Computed values

Tricarbonyl(trimethylenemethane)ruthenium adsorbed on a full inhibitor layer of butylphosphonic acid (bound by BuPO3H2 + OH* → PC4H10O3* + H2O; 4.5 per nm²) on hydroxylated m-ZrO₂(-111) slab carrying 4.5 bridging OH per nm² (1.33 nm² periodic slab model) was studied in ωB97M-V//r2SCAN+rVV10 (remark: not checked against measurements; the reference layer relaxed to a lower form), where its molecular adsorption energy (negative if bound) equals -0.70 eV.

Within r2SCAN, an O atom (bonded to 3 Ga; 2.35 Å from the defect) at an O vacancy holding one H (charge +1; as H on metal; the missing O was bonded to 3 Ga; nearest metals Ga at 2.0 Å, Ga at 2.2 Å, Ga at 2.7 Å, Ga at 3.0 Å and Ga at 3.3 Å) in amorphous In-Ga oxide (In:Ga = 1:5) (remark: not checked against measurements; a learned potential made the glass; includes a lasting rearrangement of the glass; without the cell's charged background, about 0.2 eV higher per unit of positive charge; with the core hole its sign may differ) is found to have an initial-state O 1s binding-energy shift (relative to its element's mean in the defect-free film) of 1.16 eV and an initial-state O 1s binding-energy shift (relative to the same atom without the defect) of 0.58 eV.

Within rev-vdW-DF2, Nb3Cl8 (P-3m1) (remark: not checked against measurements; open d shells are described poorly without a U) is found to have a harmonic free energy of formation at 200 °C (from solid Nb and Cl2 gas at 1 bar) of -1.167 eV/atom, a harmonic free energy of formation at 300 °C (from solid Nb and Cl2 gas at 1 bar) of -1.105 eV/atom and a harmonic free energy of formation at 400 °C (from solid Nb and Cl2 gas at 1 bar) of -1.043 eV/atom.

Within HSE06, manganese on the hafnium site (MnHf) in monoclinic hafnia (No. 14) (charge -1, spin 2, about C1 symmetry, nucleus: O with 1 Mn at 1.88 Å and 2 Hf at 2.05 to 2.12 Å, 1.88 Å from the atom with the most spin) is found to have a principal ¹⁷O hyperfine value (smallest in size) of -0.33 MHz, a principal ¹⁷O hyperfine value (middle in size) of -1.19 MHz, a principal ¹⁷O hyperfine value (largest in size) of 6.25 MHz and a core-polarization part of the isotropic ¹⁷O hyperfine coupling of -0.42 MHz.